Computed values

Within HSE06, interstitial Ru in InAl7N8 (Cm) (an ordered alloy) (remark: a lower state may be missing; this method missed its lab check on levels) is found to have a ZPL for capture of a valence-band hole (initial charge state +1) of 3.22 eV, a Franck–Condon relaxation energy on hole trapping by the +1 charge state of 1.16 eV, a mean phonon energy of the q → q + 1 hole-capture transition with q = +1 of 60 meV, a lower-bound Huang-Rhys factor for capture of a hole by the defect with charge +1 of 19.2, a classical activation barrier to radiationless hole capture at a centre of charge +1 of 0.91 eV and a PL peak position for radiative hole capture by the +1 charge state of 2.05 eV.

A phosphorus interstitial in gamma-indium(II) selenide was studied in DD-RSH-CAM (remark: a lower state may be missing; this method missed its lab check on levels), where its ZPL for capture of a valence-band hole (initial charge state -1) equals 0.82 eV.

Within HSE06, gallium-site cerium in wurtzite gallium mononitride (remark: not checked against measurements) is found to have a ZPL for capture of a valence-band hole (initial charge state 0) of 2.01 eV, a Franck–Condon relaxation energy on hole trapping by the 0 charge state of 0.72 eV, a mean phonon energy of the q → q + 1 hole-capture transition with q = 0 of 77 meV, a lower-bound Huang-Rhys factor for capture of a hole by the defect with charge 0 of 9.3, a classical activation barrier to radiationless hole capture at a centre of charge 0 of 0.58 eV and a PL peak position for radiative hole capture by the 0 charge state of 1.29 eV.

Sulfur-site fluorine in molybdenite (moly disulfide) (P6₃/mmc) was studied in r2SCAN+rVV10 with HSE06 band edges (remark: this method missed its lab check on levels), where its E_ZPL (electron capture, initial charge +1) equals 0.74 eV, its relaxation energy for electron capture in charge state +1 equals 0.29 eV, its mean phonon energy Eph for capture of an electron by the +1 charge state equals 28 meV, its lower-bound Huang-Rhys factor for capture of an electron by the defect with charge +1 equals 10.5, its classical activation energy for non-radiative electron capture by a centre of charge +1 equals 0.18 eV and its emission FWHM at 300 K for electron capture in charge state +1 equals 0.30 eV.

Within r2SCAN with HSE06 band edges, silicon-site rhenium in sinoite (disilicon dinitride oxide) is found to have an E_ZPL (electron capture, initial charge +1) of 3.76 eV, a relaxation energy for electron capture in charge state +1 of 0.75 eV, a mean phonon energy Eph for capture of an electron by the +1 charge state of 99 meV, a lower-bound Huang-Rhys factor for capture of an electron by the defect with charge +1 of 7.6, a classical activation energy for non-radiative electron capture by a centre of charge +1 of 3.00 eV and an emission FWHM at 300 K for electron capture in charge state +1 of 0.66 eV.

Tantalum-site erbium in B-ditantalum pentoxide (C2/c) was studied in r2SCAN with HSE06 band edges + a polaron self-interaction correction (remark: a charge may not be stable), where its E_ZPL (electron capture, initial charge -1) equals 3.56 eV, its relaxation energy for electron capture in charge state -1 equals 1.32 eV, its mean phonon energy Eph for capture of an electron by the -1 charge state equals 52 meV, its lower-bound Huang-Rhys factor for capture of an electron by the defect with charge -1 equals 25.2, its classical activation energy for non-radiative electron capture by a centre of charge -1 equals 0.95 eV and its emission FWHM at 300 K for electron capture in charge state -1 equals 0.71 eV.

Germanium-site nickel in GeSi₃ (P4̄m2) (atomically ordered alloy) was studied in HSE06 (remark: this method missed its lab check on levels), where its ZPL for capture of a valence-band hole (initial charge state -1) equals 0.62 eV, its Franck–Condon relaxation energy on hole trapping by the -1 charge state equals 0.16 eV, its mean phonon energy of the q → q + 1 hole-capture transition with q = -1 equals 31 meV, its lower-bound Huang-Rhys factor for capture of a hole by the defect with charge -1 equals 5.2, its classical activation barrier to radiationless hole capture at a centre of charge -1 equals 0.33 eV and its PL peak position for radiative hole capture by the -1 charge state equals 0.46 eV.

Within HSE06, selenium-site silicon in 2H-molybdenum(IV) selenide is found to have an E_ZPL (electron capture, initial charge 0) of 0.77 eV.

Within r2SCAN with HSE06 band edges, a platinum interstitial in rhombohedral lanthanum aluminium oxide (R3̄c) (remark: a lower state may be missing) is found to have a ZPL for capture of a valence-band hole (initial charge state 0) of 3.42 eV, a Franck–Condon relaxation energy on hole trapping by the 0 charge state of 2.22 eV, a mean phonon energy of the q → q + 1 hole-capture transition with q = 0 of 25 meV, a classical activation barrier to radiationless hole capture at a centre of charge 0 of 0.16 eV and an emission FWHM at 300 K for hole capture in charge state 0 of 0.83 eV.

Germanium-site carbon in rutile germanium(IV) oxide was studied in HSE06, where its E_ZPL (electron capture, initial charge +1) equals 3.08 eV, its relaxation energy for electron capture in charge state +1 equals 1.29 eV, its mean phonon energy Eph for capture of an electron by the +1 charge state equals 74 meV, its lower-bound Huang-Rhys factor for capture of an electron by the defect with charge +1 equals 17.4, its classical activation energy for non-radiative electron capture by a centre of charge +1 equals 0.62 eV and its PL peak position for radiative electron capture by the +1 charge state equals 1.79 eV.

Within HSE06, a substitutional tantalum atom in diamond cubic elemental silicon (Fd3̄m) is found to have a ZPL for capture of a valence-band hole (initial charge state -1) of 0.83 eV, a Franck–Condon relaxation energy on hole trapping by the -1 charge state of 0.09 eV, a mean phonon energy of the q → q + 1 hole-capture transition with q = -1 of 37 meV, a lower-bound Huang-Rhys factor for capture of a hole by the defect with charge -1 of 2.3, a classical activation barrier to radiationless hole capture at a centre of charge -1 of 1.59 eV and a PL peak position for radiative hole capture by the -1 charge state of 0.74 eV.

Ge on Zr's site in HfZrO4 (Cmmm) was studied in DD-RSH-CAM, where its E_ZPL (electron capture, initial charge +1) equals 4.91 eV, its relaxation energy for electron capture in charge state +1 equals 1.62 eV, its mean phonon energy Eph for capture of an electron by the +1 charge state equals 50 meV, its lower-bound Huang-Rhys factor for capture of an electron by the defect with charge +1 equals 32.4, its classical activation energy for non-radiative electron capture by a centre of charge +1 equals 1.67 eV and its PL peak position for radiative electron capture by the +1 charge state equals 3.29 eV.

Lithium-site titanium in ferroelectric lithium metaniobate was studied in HSE06 (remark: this method missed its lab check on levels), where its ZPL for capture of a valence-band hole (initial charge state +2) equals 3.75 eV, its Franck–Condon relaxation energy on hole trapping by the +2 charge state equals 1.14 eV, its mean phonon energy of the q → q + 1 hole-capture transition with q = +2 equals 78 meV, its lower-bound Huang-Rhys factor for capture of a hole by the defect with charge +2 equals 14.7, its classical activation barrier to radiationless hole capture at a centre of charge +2 equals 1.49 eV and its PL peak position for radiative hole capture by the +2 charge state equals 2.61 eV.

Within HSE06, interstitial Cr in Ta3N5 (Cmcm) (remark: a lower state may be missing; this method missed its lab check on levels) is found to have an E_ZPL (electron capture, initial charge +3) of 1.41 eV, a relaxation energy for electron capture in charge state +3 of 0.95 eV, a mean phonon energy Eph for capture of an electron by the +3 charge state of 52 meV, a lower-bound Huang-Rhys factor for capture of an electron by the defect with charge +3 of 18.2 and a classical activation energy for non-radiative electron capture by a centre of charge +3 of 0.06 eV.

Within r2SCAN with HSE06 band edges, a carbon interstitial in CuAu-ordered AlAs₂Ga (P4̄m2) (atomically ordered alloy) (remark: a lower state may be missing; a charge may not be stable) is found to have a ZPL for capture of a valence-band hole (initial charge state -1) of 1.35 eV and a Franck–Condon relaxation energy on hole trapping by the -1 charge state of 0.86 eV.

Within r2SCAN with HSE06 band edges, a carbon interstitial in α-trisilicon tetranitride (P31c) (remark: a lower state may be missing) is found to have a ZPL for capture of a valence-band hole (initial charge state -2) of 3.22 eV, a Franck–Condon relaxation energy on hole trapping by the -2 charge state of 1.36 eV and an emission FWHM at 300 K for hole capture in charge state -2 of 0.74 eV.